We ran DFT (PBE) on ordered Al0.5Ga0.5Sb in Pmn21, #31 and found that its bulk elastic modulus is 48 GPa.